Calculated properties

Na₄CaCS in P-6m2, As_S center, site fraction 1/4
functional: LAK
remark: doubtful: it includes the strain energy of another functional's geometry
energy of substitution: 2.72 eV

Cd₂HgS₃ in P3m1, In_Hg center (site 2 of 2), site fraction 1/6
functional: GGA-PBEsol
energy of substitution: -0.40 eV

Cd₅HgS₆ in P3m1, As_S center (site 1 of 6), site fraction 1/18
functional: r2SCAN meta-GGA
energy of substitution: 2.59 eV

BiSb₃Te₆ in Cm, Sc_Sb center (site 2 of 3), site fraction 1/9
functional: PET-OMat-S+D3(BJ) (machine-learned potential)
energy of substitution: -2.63 eV

Ru₃Ga in P6₃/mmc, Si_Ga center, site fraction 1/6
functional: GGA-PBE
energy of substitution: -0.52 eV

MoTe2, Se substituting for Te in a sheet, 1 in 24
functional: GGA-PBE
remark: doubtful: it includes the strain energy of another functional's geometry
energy of substitution: -0.62 eV

BaPtSi₃ in I4mm, K_Ba center, site fraction 1/5
functional: r2SCAN meta-GGA
energy of substitution: 1.83 eV

GeSiCSn in R3m, P_C center, site fraction 1/7
functional: r2SCAN meta-GGA
energy of substitution: -0.77 eV

B2 ScRu in Pm-3m, Ta substituting for Sc, 1 in 16
functional: GGA-PBEsol
remark: doubtful
energy of substitution: -0.74 eV

PtMg₂ in Fm-3m, Cd_Mg center, site fraction 1/16
functional: GGA-PBE
energy of substitution: 0.53 eV

In₅AlP₅As in P3m1, Cd_Al center, site fraction 1/4
functional: r2SCAN meta-GGA
energy of substitution: 1.56 eV

Si₂GeN₄ in P2₁/m, O_N center (site 2 of 4), site fraction 1/16
functional: r2SCAN meta-GGA
energy of substitution: 1.08 eV

Rb₅CuSe₃ in P31m, Te_Se center, site fraction 1/9
functional: GGA-PBEsol
remark: doubtful: it includes the strain energy of another functional's geometry
energy of substitution: 0.28 eV

ordered In₀.₅Ga₀.₅N in P3m1, Si_N center (site 3 of 6), site fraction 1/18
functional: GGA-PBEsol
energy of substitution: 3.84 eV

NaAu₂ in Fd-3m, Hf_Na center, site fraction 1/8
functional: optB86b-vdW
remark: doubtful: it includes the strain energy of another functional's geometry
energy of substitution: 1.47 eV

rutile germania in P4₂/mnm, N_O center, site fraction 1/16
functional: GGA-PBE
remark: doubtful: it includes the strain energy of another functional's geometry
energy of substitution: 4.22 eV

chromium monoboride in Cmcm, W_Cr center, site fraction 1/12
functional: revTPSS
remark: doubtful: it includes the strain energy of another functional's geometry
energy of substitution: 0.49 eV

SnPtSSe3 in P3m1, As substituting for S, 1 in 4
functional: PBE+D3(BJ)
energy of substitution: 1.01 eV

A15 Mo3Si in Pm-3n, Ge substituting for Si, 1 in 8
functional: MACE-MPA-0 (machine-learned potential)
energy of substitution: 0.65 eV

Ti₄Nb₃Al₉ in P4/mmm, Mg_Ti center (site 3 of 3), site fraction 1/8
functional: PET-MAD-S 1.6 (machine-learned potential)
energy of substitution: 1.25 eV

Ag₃Cu₃Sn₂ in Pmm2, Cd_Ag center (site 2 of 2), -0.75% biaxial strain in the (100) plane (indexed on the ordered cell), 1 in 12
functional: GGA-PBE
remark: doubtful: it includes the strain energy of another functional's geometry
energy of substitution: 0.47 eV

ScCu₂InO₄ in P-3m1, Zr_Sc center, site fraction 1/4
functional: PET-OMAD-S (machine-learned potential)
energy of substitution: 0.57 eV

CdSiN2 in R3m, S substituting for N (4-fold site), 1 in 14
functional: PBE+D3
remark: doubtful: it includes the strain energy of another functional's geometry
energy of substitution: 1.10 eV

Mg2AgZn in Fm-3m, Cu substituting for Ag, 1 in 8
functional: PET-OMat-S (machine-learned potential)
energy of substitution: 0.32 eV

Ga₁₃Ge₂ in R-3m, Cl_Ga center (next to 2 Ge), site fraction 1/26
functional: GGA-PBEsol
remark: doubtful: it includes the strain energy of another functional's geometry
energy of substitution: -1.23 eV

D019 trititanium aluminide, Hf_Ti center, -2.25% biaxial strain in the (0001) plane, 1/18 doping
functional: GGA-PBEsol
energy of substitution: 0.41 eV

NbWS3Te in P3m1, As substituting for S (site 1 of 3), 1 in 12
functional: GGA-PBEsol
remark: doubtful: it includes the strain energy of another functional's geometry
energy of substitution: 2.09 eV

MoAl₅ in P6₃22, Cd_Al center (site 2 of 3), site fraction 1/30
functional: r2SCAN meta-GGA
energy of substitution: 1.51 eV

MoReS₃Se in P3m1, P_Se center, -3% biaxial strain in the (0001) plane, 1/4 doping
functional: PBE+D3(BJ)
energy of substitution: -0.35 eV

ordered Zr₀.₅Ti₀.₅Se₂, Cl_Se center (next to 2 Ti and 1 Zr) in a sheet, site fraction 1/24
functional: DFT-LDA
remark: doubtful: it includes the strain energy of another functional's geometry
energy of substitution: -1.26 eV

Si₇C in P-43m, F_C center, site fraction 1/4
functional: PET-MAD-S 1.6 (machine-learned potential)
energy of substitution: -2.15 eV

InGaAlAs₃ in P1, Ge_Al center (site 1 of 2), site fraction 1/4
functional: MACE-MPA-0 (machine-learned potential)
energy of substitution: 1.35 eV